Simulation summary

With a photodiode's simulation (drift-diffusion, with HSE06's gap and AMSET on r2SCAN's bands), we obtain for HgCdS₂ [#156] an efficiency-bandwidth product of 37.62 GHz, a saturation current density J_sat of 2730.9 A/cm² and a QE at 580 nm of 99 %.
With AMSET without the carriers' screening of phonons (r2SCAN's bands fitted to HSE06's, with spin-orbit coupling), we obtain for Mg₂CdZn₂Se₅ [#44] an AMSET-calculated electron mobility μ_e at 900 K of 54 cm² V⁻¹ s⁻¹, an n-type PF_max at 900 K calculated with AMSET of 4.3 μW/(cm K²), a S (AMSET, n_e = 10¹⁹ cm⁻³, T = 900 K) of -222 μV/K, a ZT at optimal n-type doping (T = 900 K, assumed κ_L) of 0.31, an AMSET electron mobility along the second-best axis at 900 K of 52 cm² V⁻¹ s⁻¹ and an electron POP scattering rate at 900 K (undoped crystal) of 161.3 per ps.
With r2SCAN, we obtain for the (101) surface of Mg5Ag3 [I4/mcm] a surface energy γ of 0.93 J/m^2.
Calculations on Y₃ScS₆ [#148] with DD-RSH-CAM with spin-orbit coupling yield a computed bandgap difference (lowest direct − fundamental, DD-RSH-CAM) of 0.07 eV.
Calculations on AgGa₂AsSe₂ [#119] (temperature: 300, grain: 1) with r2SCAN+rVV10 yield a lattice contribution to the thermal conductivity at 300 K, maximized over direction (Boltzmann equation, r2SCAN functional) of 2.20 W/mK, an isotopically pure average lattice thermal conductivity at 300 K (r2SCAN, BTE) of 1.73 W/mK, a four-phonon scattering rate of heat-carrying phonons normalized to their total rate at 300 K (Boltzmann equation, r2SCAN functional) of 27.0 %, a Λ at κ_cum/κ_L = 0.5 (r2SCAN phonon BTE, 300 K) of 9.6 nm, a κ_ph,a (300 K, r2SCAN BTE) of 2.20 W/mK and a component of the lattice thermal conductivity tensor along b at 300 K (DFT-r2SCAN, BTE) of 2.20 W/mK.
Calculations on Sn₂SeS [#11] with HSE06 with spin-orbit coupling yield a computed band gap E_g of 0.93 eV.
Calculations on NaSrLaBr₆ [#143] with AMSET (on r2SCAN's bands) yield an electron mobility in the photodiode of 0.0 cm² V⁻¹ s⁻¹ and a photodiode hole mobility μ_h of 1.4 cm² V⁻¹ s⁻¹.
With an independent-particle absorption spectrum (r2SCAN, shifted to HSE06's gap), we obtain for CaUO4 [R-3m] a theoretical maximum solar cell efficiency for a film 50 nm thick of 0.0 % and a computed absorption onset offset E_onset − E_g of 0.33 eV.
With phonons alone in r2SCAN, at 300 K, we obtain for Sc₃GeN₂ [#194] a r2SCAN electron mean free path at 300 K, including any spin-orbit correction of 9.4 nm and a phonon-limited electrical resistivity at 300 K of 33.10 uOhm cm.
With r2SCAN, we obtain for Sc₂Fe₁₂P₇ [#174] (spin-unpolarized) a formation energy of -0.48 eV per atom.
With r2SCAN, we obtain for the Sc₇Ni₂Te₂(010) surface [#44] a surface energy γ of 0.89 J/m^2.
With r2SCAN, we obtain for the ScPtAl(210) surface [#62] an electron work function of 3.98 eV.
Calculations on MgSiAsP [#24] with strained cells' levels (r2SCAN, without spin-orbit coupling) yield a conduction-band deformation potential of 3.2 eV.
With r2SCAN+rVV10, we obtain for Cd₃Zn₂TeSe₄ [#44] a density of 5.64 g/cm3, a formation energy with respect to competing phases of 29 meV/atom and a cohesive energy per atom of 2.76 eV per atom.
With r2SCAN, we obtain for Y₄AlN₃ [#194] an RMS Fermi velocity v_F,rms of 5.61 10⁵ m/s, a ħω_p,a of 4.17 eV, a b-axis plasma frequency of 4.17 eV and a c-axis plasma frequency of 1.03 eV.
Calculations on ZnO [F-43m] with r2SCAN yield a static k value of 9.3. Experiment gives ZnO (P63mc) a static permittivity of 8.84.
With r2SCAN, we obtain for Sc₂AlB₂ [#65] a net magnetization of 0.00 Bohr magnetons per atom.
With TASK, we obtain for germanium disulfide (GeS₂) [#137] a computed direct–fundamental bandgap difference (TASK) of 0.23 eV.
Calculations on LaRh₃P [#107] with isotropic Eliashberg theory in r2SCAN yield a r2SCAN-based isotropic Migdal–Eliashberg critical temperature corrected for spin-orbit interaction where applicable of 0.2 K.
Calculations on LiSnP [#186] with r2SCAN+rVV10 yield a density of 3.93 g/cm3, a formation energy with respect to competing phases of 53 meV/atom and a cohesive energy per atom of 3.24 eV per atom.
With r2SCAN+rVV10, we obtain for Ti₃W₂ [#136] a mean atomic volume of 16.1 Å³/atom.
With r2SCAN+rVV10, we obtain for tetragonal barium titanate a net magnetization of 0.00 Bohr magnetons per atom.
Calculations on BiSb3Te3 [R-3m] with r2SCAN+rVV10 yield a Λ at κ_cum/κ_L = 0.5 (r2SCAN phonon BTE, 300 K) of 12.5 nm, a four-phonon scattering rate of heat-carrying phonons normalized to their total rate at 300 K (Boltzmann equation, r2SCAN functional) of 11.2 % and an increase in lattice thermal conductivity on isotopic purification at 300 K (dispersion-corrected r2SCAN) of 0.6 %.
With r2SCAN+rVV10, we obtain for La₄Nb₃VO₁₆ [#81] a formation energy of -3.42 eV per atom.